Calculated properties

Within r2SCAN+rVV10, the reaction Ge-Ge + NH3 → Ge-NH2 + H-Ge of one molecule with one Ge-Ge bond in amorphous phase of GeSe (at the first-order saddle point, one 2.47 Å Ge–Ge bond taken as typical, attacked Ge bonded to 2 Se and 2 Ge, leaving Ge to 2 Se and 2 Ge angled at 91°, 102°, 151° from the bond) (remark: a learned potential made the glass) is found to have a ν_imag (rest of the glass frozen) of 679 cm^-1, a separation between the attacked Ge and the departing Ge of 3.59 Å, a separation between the Ge under attack and the incoming molecule's N of 1.88 Å, a distance d(N–H) between the molecule's N and the H being transferred of 1.55 Å and a distance of the transferred hydrogen atom from the leaving germanium atom of 1.61 Å. An N atom (bonded to 2 C and Hf) of intact adsorbed HfCp(NMe2)3 on clean (111) surface of iridium (areal coverage of 0.98 per square nanometer) was studied in r2SCAN ΔSCF on r2SCAN+rVV10 geometries (remark: not checked against measurements; partly dissociated, with a bond stretched by over 18%), where its initial-state part of the N 1s shift (relative to N bonded to 2 C and Hf in gaseous HfCp(NMe2)3, a mean over 3 such atoms, after adding the adsorbate-free surface's work function) equals 1.84 eV. AlH2(Cp)* → AlH2* + (Cp)* on Al/Ru-terminated RuAl(110) was studied in harmonic transition-state theory on r2SCAN+rVV10//rev-vdW-DF2 (remark: the same calculation in rev-vdW-DF2 missed its lab check on barriers; an adsorbate's ring lies on the surface, and has nearly left its metal; only an estimate, as no saddle converged; the slab's lower magnetic state isn't used; further bonds break past the saddle), where its log10 of the forward rate coefficient in s⁻¹ at 200 °C equals 5.9, its log10 of the forward rate coefficient in s⁻¹ at 300 °C equals 7.4 and its log10 of the forward rate coefficient in s⁻¹ at 400 °C equals 8.5. Within HSE06 on r2SCAN geometries, an O atom (bonded to 2 Ga and 1 Zn at 1.85 to 1.92 Å) in amorphous Ga-Zn-O with Ga:Zn = 1:1 (quenched, defect-free, sample ID 4) (remark: such values missed their lab check; a learned potential made the glass) is found to have a C_Q(¹⁷O) of 6.11 MHz. Within HSE06 ΔSCF on r2SCAN geometries, a sulfur substitutional on arsenic in aluminum arsenide (AlAs) (charge +1, atom: Al with 3 As at 2.44 Å and 1 S at 2.47 Å, 2.5 Å from the defect) (remark: such values missed their lab check, which had only other elements; one k-point can split like atoms by about 0.3 eV) is found to have an Al 2p XPS chemical shift relative to the defect-free host of 0.91 eV. Within harmonic transition-state theory on optB88-vdW//rev-vdW-DF2, the bond scission step Si(CH3)2(OC(CF3)(CHC(CF3)(O)))(ad) → Si(CH3)(OC(CF3)(CHC(CF3)(O)))(ad) + CH3(ad) at the (111) face of Cu (remark: the same calculation in rev-vdW-DF2 missed its lab check on barriers) is found to have a log10 of the forward rate coefficient in s⁻¹ at 200 °C of 1.3, a log10 of the forward rate coefficient in s⁻¹ at 300 °C of 3.3, a log10 of the forward rate coefficient in s⁻¹ at 400 °C of 4.8 and a lg(k_rev/s⁻¹) at 300 °C, site-normalised, unit coverages of 10.2. The manganese–silicon complex (Mn_Ga–Si_Ga) in gallium nitride (GaN) (charge 0, spin 5/2, about Cs symmetry, nucleus: N with 3 Ga at 1.90 to 1.91 Å and 1 Mn at 2.07 Å, 2.07 Å from the atom with the most spin, mean of 2 alike) was studied in HSE, where its isotropic part of the nitrogen-14 hyperfine tensor equals 1.20 MHz, its axial part b of the ¹⁴N hyperfine interaction (A∥ = a_iso + 2b) equals 0.34 MHz, its quadrupolar coupling constant C_Q for nitrogen-14 equals -1.54 MHz, its η_EFG equals 0.16, its net unpaired spin inside the atomic Voronoi polyhedron equals 0.065 electrons and its spin-up minus spin-down s occupation in the atom's PAW sphere equals 0.002 electrons. Within HSE06 ΔSCF, an O atom (bonded to 2 Si at 1.63 Å with an angle of 131°; 4.9 Å from the defect's centre; 5.5 Å into the amorphous SiO2 from the other interface) at an O vacancy (charge 0; 3.0 Å into the amorphous SiO2 from the interface) in a stack of amorphous SiO2 on amorphous InGaZnO4 (remark: atoms' shifts narrowly missed their lab check; one small model of the interface) is found to have a change in the same atom's O 1s binding energy on introducing the defect of -0.04 eV. in-plane Hf diffusion at the Cu(111)/TiN(111) coincidence interface (N-terminated TiN) (4:3 coincidence cell, rotation angle 30°, TiN strained by -2.4% and -2.4%) was studied in RPBE (remark: the same calculation in r2SCAN missed its lab check; an idealized interface), where its substitutional Hf energy relative to the most stable Hf site there equals 0.21 eV, its energy of the Hf–vacancy pair on the Cu lattice sites above the Hf ground-state configuration there equals 0.00 eV and its relative energy of the Hf interstitial or interstitialcy, referenced to the most stable Hf state there equals 2.31 eV. Within PBE0-D3(BJ)/SMD//B3LYP-D4, water-induced Si–O bond scission in aqueous Si(OSiH3)(OH)2-OSiH3 (a molecular model of SiO2) (in neat water with 6 additional explicit waters, associative route) (remark: this method missed its lab check; in ωB97M-V/SMD it lies below a neighboring minimum, so is no barrier from that side) is found to have a Gibbs free energy difference ΔG at 25 °C of transition state 1 (Si-O formation accompanied by H transfer) with respect to the sum of the isolated reactants of 67.1 kJ mol⁻¹ and a ΔG(separated reactants → Si-O cleavage TS3) at 25 °C of 69.9 kJ mol⁻¹. An H atom (of a hydroxyl; nearest O at 0.972 and 1.97 Å; its O has Ga at 2.05 Å (which has 6 O), Ga at 2.12 Å (5 O), In at 2.25 Å (5 O)) at an O vacancy holding two H (charge +2; as one H on metal and a hydroxyl; the missing O was bonded to 2 In and 2 Ga; nearest metals Ga at 1.9 Å, Ga at 2.4 Å, In at 2.5 Å, In at 3.0 Å and In at 3.4 Å) in non-crystalline In–Ga–Zn oxide with [In]:[Ga]:[Zn] = 2:3:1 was studied in r²SCAN (remark: such values missed their lab check, which had only other elements; a learned potential made the glass), where its NQCC C_Q for ²H equals 0.270 MHz and its quadrupolar asymmetry equals 0.04. The hafnium–phosphorus complex (Hf_Si–P_Si) in β-silicon nitride (charge 0, spin 1/2, about C1 symmetry, nucleus: Si with 4 N at 1.66 to 1.74 Å, 3.05 Å from the atom with the most spin) was studied in HSE (remark: this charge is never the stable one; the isotropic part lacks core polarization), where its isotropic hyperfine constant a(²⁹Si) equals -41.0 MHz and its anisotropic part b of the silicon-29 hyperfine interaction (where A∥ = a + 2b) equals -2.25 MHz.